Calculated properties

* InGa2PBi2 (I-4m2): PET-OMat-S (machine-learned potential) shear modulus (Hill average) 16.48 GPa, Young's modulus (Hill average) 43.36 GPa, elastic constant C11 60.18 GPa, elastic constant C12 24.54 GPa, elastic constant C13 32.74 GPa, elastic constant C33 52.11 GPa
* WMoRu6 (P-6m2): PET-MAD-S 1.6 (machine-learned potential) shear modulus (Hill average) 119.2 GPa, Young's modulus (Hill average) 309.6 GPa, elastic constant C11 397.4 GPa, elastic constant C12 184.8 GPa, elastic constant C13 159.2 GPa, elastic constant C33 514.7 GPa
* Mg$_2$HgP$_2$ (P3m1, No. 156): PBEsol shear modulus (Hill average) 25.53 GPa, Young's modulus (Hill average) 67.85 GPa, elastic constant C11 112.1 GPa, elastic constant C12 59.39 GPa, elastic constant C13 37.11 GPa
* Ca$_3$SnTe$_4$ (Pm$\bar{3}$m, No. 221): PBEsol shear modulus (Hill average) 24.22 GPa, Young's modulus (Hill average) 60.82 GPa, highest zone-centre vibration of the computed cell 169.2 cm⁻¹, Poisson's ratio (Hill average) 0.256, longitudinal speed of sound in a polycrystal 3.858 km/s, transverse speed of sound in a polycrystal 2.210 km/s
* rhombohedral SrYB2O6 (R-3, no. 148): HSE06 shear modulus (Hill average) 34.28 GPa, Young's modulus (Hill average) 91.06 GPa, elastic constant C11 163.7 GPa, elastic constant C12 69.90 GPa, elastic constant C13 65.95 GPa, elastic constant C33 95.66 GPa
* ordered In$_{0.5}$Ga$_{0.5}$Te (Pmn2$_1$, No. 31): PBEsol shear modulus (Hill average) 19.96 GPa, Young's modulus (Hill average) 49.90 GPa, Poisson's ratio (Hill average) 0.250, longitudinal speed of sound in a polycrystal 3.032 km/s, transverse speed of sound in a polycrystal 1.751 km/s, elastic Debye temperature 190.5 K
* MnAu5 (Cmmm): PET-OMat-S (machine-learned potential) shear modulus (Hill average) 21.38 GPa, Young's modulus (Hill average) 60.77 GPa, Poisson's ratio (Hill average) 0.421, longitudinal speed of sound in a polycrystal 3.088 km/s, transverse speed of sound in a polycrystal 1.140 km/s, elastic Debye temperature 148.4 K
* Al$_7$As$_2$Sb$_5$ (R3m, No. 160): PET-OMAD-S+D3(BJ) (machine-learned potential) shear modulus (Hill average) 29.24 GPa, Young's modulus (Hill average) 75.19 GPa, elastic constant C11 102.3 GPa, elastic constant C12 37.84 GPa, elastic constant C13 33.38 GPa, elastic constant C33 112.9 GPa
* NbTaCN (P31m): PET-OMat-S (machine-learned potential) shear modulus (Hill average) 152.2 GPa, Young's modulus (Hill average) 385.6 GPa, elastic constant C11 453.2 GPa, elastic constant C12 202.5 GPa, elastic constant C13 143.1 GPa, elastic constant C33 598.3 GPa
* SiGe3S8 (I-42m): MACE-MPA-0+D3(BJ) (machine-learned potential) shear modulus (Hill average) 11.52 GPa, Young's modulus (Hill average) 29.12 GPa, highest zone-centre vibration of the computed cell 516.6 cm⁻¹, energy of mixing from GeS2 and SiS2 in the P42/nmc structure -4.073 meV/atom, Poisson's ratio (Hill average) 0.264
* ordered GaP$_{0.5}$As$_{0.5}$ (P2$_1$/m, No. 11): r²SCAN shear modulus (Hill average) 51.89 GPa, Young's modulus (Hill average) 125.9 GPa, Poisson's ratio (Hill average) 0.213, Vickers hardness (empirical estimate) 7.835 GPa, longitudinal speed of sound in a polycrystal 5.505 km/s
* InGa$_2$Sb$_3$ (C2/m, No. 12): PBEsol shear modulus (Hill average) 23.89 GPa, Young's modulus (Hill average) 61.03 GPa, Poisson's ratio (Hill average) 0.277, Vickers hardness (empirical estimate) 3.608 GPa, longitudinal speed of sound in a polycrystal 3.728 km/s, transverse speed of sound in a polycrystal 2.070 km/s
* Cu$_2$MgSiS$_3$Te (Cm, No. 8): PET-OMat-S (machine-learned potential) shear modulus (Hill average) 27.05 GPa, Young's modulus (Hill average) 71.24 GPa, Poisson's ratio (Hill average) 0.317, longitudinal speed of sound in a polycrystal 5.022 km/s, transverse speed of sound in a polycrystal 2.600 km/s, elastic Debye temperature 314.5 K
* Ba2OBrI (C2/m): SevenNet-l3i5 (machine-learned potential) shear modulus (Hill average) 4.98 GPa, Young's modulus (Hill average) 13.56 GPa, Poisson's ratio (Hill average) 0.362, longitudinal speed of sound in a polycrystal 2.380 km/s, transverse speed of sound in a polycrystal 1.106 km/s, elastic Debye temperature 107.9 K
* Al4GaN4As (Imm2): PET-MAD-S 1.6 (machine-learned potential) shear modulus (Hill average) 82.26 GPa, Young's modulus (Hill average) 210.8 GPa, Poisson's ratio (Hill average) 0.281, Vickers hardness (empirical estimate) 12.42 GPa, longitudinal speed of sound in a polycrystal 8.117 km/s, transverse speed of sound in a polycrystal 4.477 km/s
* ZnIn$_2$SiO$_6$ (R3, No. 146): MACE-MPA-0 (machine-learned potential) shear modulus (Hill average) 54.91 GPa, Young's modulus (Hill average) 139.0 GPa, elastic constant C11 255.1 GPa, elastic constant C12 106.5 GPa, elastic constant C13 22.79 GPa, elastic constant C33 143.2 GPa